When the reaction AlH(CH3)2* → AlH(CH3)* + CH3* on Al/Sc-terminated Al3Sc(111) precovered with 2.5 Me-amd per nm² (2.03 nm² cell, Me-amd: N,N'-dimethylacetamidinate) is calculated with rev-vdW-DF2 (remark: this method puts whole depositions too far uphill), the surface reaction energy ΔE, each adsorbate in its own cell is 0.13 eV.
When a vanadium atom occupying a Ta lattice site in orthorhombic tantalum(V) nitride (site 8f (6 × N, mean bond length 2.09 Å)) is calculated with DD-RSH-CAM (remark: less sure for a partly filled d or f shell; this method missed its lab check), the E(1-/2-) - E_VBM is 1.46 eV and the E_CBM - E(1-/2-) is 0.85 eV.
We ran TASK on r2SCAN geometries on GaAlAs2 (P-4m2) doped with selenium to 6.8×10²⁰ cm⁻³ (3.12% of the arsenic sites) (non-SOC calculation, ordered alloy host at its undoped r2SCAN lattice constants, periodic neutral impurity array) (remark: not checked against measurements) and found that its free electrons per dopant is 1.
We ran harmonic transition-state theory on optB88-vdW//rev-vdW-DF2 on the reaction TiCpCl3* → Ti(cyclo[CCHCHCHCH])Cl3* + H* on Al-terminated γ-TiAl(110) precovered with 3.7 CH3CH(CH2)CH3 per nm² (slab cell with a surface area of 1.37 nm²) (remark: the same calculation in rev-vdW-DF2 missed its lab check on clean surfaces' barriers; the surface itself rearranges; the layer rearranges into a higher form than its reference, and a lower one may exist; may include a further rebuilding of the surface; may be too fast, as any rise to the separated fragments isn't counted) and found that its log10 k_fwd (s⁻¹) at 200 °C is -6.1, its log10 k_fwd (s⁻¹) at 300 °C is -3.0, its log10 k_fwd (s⁻¹) at 400 °C is -0.8 and its log10 of the reactive sticking coefficient at 300 °C, neglecting site blocking by the layer is -14.1.